Computed values

1. CaYSe2F (space group P4/nmm): PET-MAD-S 1.6 (machine-learned potential) C11 112.9 GPa, C12 36.46 GPa, C13 38.30 GPa, C33 87.75 GPa, C44 -2.32 GPa